DFT results

monoclinic La₃Al₁₅Zr₅O₃₇ [Cc] by r2SCAN (remark: doubtful: the cell isn't fully relaxed) => formation energy -3.33 eV atom⁻¹
hexagonal Ti₂V₃N₅ [P6̄m2] by SevenNet-l3i5 (machine-learned potential) => formation energy -1.25 eV atom⁻¹
rhombohedral Ga₃AlN₃P [R3m] by PBEsol => formation energy -0.52 eV atom⁻¹
AlB2-type tantalum diboride by PET-OMat-S (machine-learned potential) => formation energy -0.64 eV atom⁻¹ [expt.: formation enthalpy -0.7227 eV/atom (hexagonal, 298 K)]
Nb2Mo5 [C2/m] by r2SCAN-L (remark: doubtful: it includes the strain energy of another functional's geometry) => formation energy -0.10 eV atom⁻¹
HfIrNi [Cmcm] by OFR2 => formation energy -0.71 eV atom⁻¹
cubic Ga₄Sb₃N [Pm3̄m] by PBEsol => formation energy 0.48 eV atom⁻¹
orthorhombic Ta₂Zn₃Al₃ [Pmmm] by PET-OMat-S (machine-learned potential) => formation energy -0.17 eV atom⁻¹
SrMg2AgSi [I4mm] by PBEsol => formation energy -0.32 eV atom⁻¹
tetragonal ScMn₂Al₄ [I4/mmm] by r2SCAN+rVV10 => formation energy -0.38 eV atom⁻¹
Ni5Ge [Cmmm] by LDA (remark: doubtful: it includes the strain energy of another functional's geometry) => formation energy -0.21 eV atom⁻¹
orthorhombic TiNi₃Al₅ [Imm2] by PBEsol => formation energy -0.38 eV atom⁻¹
W6PtNi [P4/mmm] by r2SCAN => formation energy 0.13 eV atom⁻¹
tetragonal LaCu₄Sn₂ [I4/mcm] by HSE06 => formation energy -0.36 eV atom⁻¹
orthorhombic Pb₂Sn₄CdHgTe₈ [Fmmm] by PBEsol => formation energy -0.27 eV atom⁻¹
monoclinic GaVO₄ (gallium vanadate) [P2/c] by SCAN+rVV10 => formation energy -2.40 eV atom⁻¹
trigonal MgMnCl₆ [P312] by HSE06 (remark: doubtful: it includes the strain energy of another functional's geometry) => formation energy -1.13 eV atom⁻¹
rhombohedral C₅P₄ [R3c] by r2SCAN+D3(BJ) => formation energy 1.15 eV atom⁻¹
monoclinic C₃H₆O [P2₁/c] by rVV10 => formation energy -0.35 eV atom⁻¹
orthorhombic V₂MoC₂ [Cmc2₁] by SevenNet-l3i5 (machine-learned potential) => formation energy -0.39 eV atom⁻¹
MgZnLa2Sn2 [Immm] by r2SCAN+SOC => formation energy -0.64 eV atom⁻¹
monoclinic WTiMo₂O₈ [Cm] by TM (remark: doubtful: it includes the strain energy of another functional's geometry) => formation energy -2.10 eV atom⁻¹
orthorhombic Sr₃MnFeO₇ [Cmcm] by r2SCAN (remark: not the ground state) => formation energy -2.56 eV atom⁻¹
tetragonal Sc₄Ru₃Pd [I4₁/amd] by GAM => formation energy -0.52 eV atom⁻¹